DFT results

Q: What does MACE-MPA-0+D3(BJ) (machine-learned potential) give for PbSiCl6 [C2, no. 5] (+1.2% uniaxial strain along [100])?
A: The elastic strain energy is 0.133 meV/atom and the applied uniaxial stress (σ > 0 for tension) is 0.119 GPa.

Task: estimate the DFT-PBE result for Cu5NiSn2 [Pmm2] (-1.6% uniaxial strain along [010]).
Answer: cell parameter a 4.346 Å, b-axis length 5.325 Å, lattice parameter c 4.903 Å, mass per unit volume 8.983 g/cm3, mean nearest-neighbour distance 2.620 Å and smallest first-neighbour distance of tin 2.665 Å

Q: What does PBE+D4 give for KLiBr3 [R-3c]?
A: The D(E) averaged from about 0.2 eV below to about 0.2 eV above EF is 1.091 states/eV per atom.

Q: What does DFT (r2SCAN) give for ZrTi2Nb2N5 [R3m] (-2.4% uniaxial strain along [0001])?
A: The elastic strain energy is 5.300 meV/atom and the applied uniaxial stress (σ > 0 for tension) is -6.476 GPa.

Q: What does DFT-PBEsol give for Al5P3Sb2 [R3m, no. 160]?
A: The E_f is -0.32 eV/atom.

Task: estimate the PBE+D4 result for Sb2O3 [Fdd2, no. 43] (on the lattice of Au2O3).
Answer: hole effective mass (harmonic mean over directions) 0.385 m0

Task: estimate the AM05 result for LaHg2 [P6/mmm, no. 191] (-3% biaxial strain in the (0001) plane, other dimensions held).
Answer: D(E) averaged from about 0.2 eV below to about 0.2 eV above EF 0.772 states/eV per atom, average Fermi velocity 4.889 10⁵ m/s, elastic strain energy 38.20 meV/atom and mean in-plane stress (negative in compression) -9.026 GPa

Task: estimate the DFT-PBEsol result for Mg2Zn3S5 [R3m, no. 160].
Answer: atomic volume 20.5 Å³ per atom

Q: What does PBE+U give for NaHgCrF6 [P42nm]?
A: The cell parameter a is 5.086 Å and the lattice parameter c is 10.21 Å.

Q: What does DFT (LDA) give for W2Sn2SSe7 [P3m1]?
A: The D(E) averaged from about 0.4 eV below to about 0.4 eV above EF is 0.291 states/eV per atom.

Task: estimate the PW91 result for Ni2GaBi [Pmn21, no. 31] (+1.5% uniaxial strain along [001]).
Answer: D(E) averaged from about 0.2 eV below to about 0.2 eV above EF 0.614 states/eV per atom

Q: What does MACE-MPA-0 (machine-learned potential) give for Pb3GeSn2 [Imm2, no. 44] (+3% biaxial strain in the (010) plane)?
A: The elastic strain energy is 7.425 meV/atom and the mean in-plane stress (negative in compression) is 1.086 GPa.

Q: What does DFT (LDA) give for In5GaN6 [Cm] (-0.8% uniaxial strain along [001])?
A: The cell parameter a is 12.67 Å, the b-axis length is 3.441 Å, the lattice parameter c is 8.108 Å, the mass per unit volume is 7.072 g/cm3, the mean nearest-neighbour distance is 2.061 Å and the smallest first-neighbour distance of nitrogen is 1.952 Å.

Task: estimate the DFT-PBE result for Sc4InN5 [I4/mmm, no. 139] (+0.75% biaxial strain in the (001) plane).
Answer: atomic volume 12.0 Å³ per atom

Q: What does DFT-PBE give for tetragonal ZrO2 (remark: doubtful)?
A: The static dielectric constant is 92.2.
When ZrO2 (P42/nmc) is measured, the static permittivity is 26 (tetragonal, ceramic, 298 K, at 100 kHz).

Q: What does TPSS give for LuGa2AlO6 [Cm] (remark: doubtful: it includes the strain energy of another functional's geometry)?
A: The E_f is -2.58 eV/atom.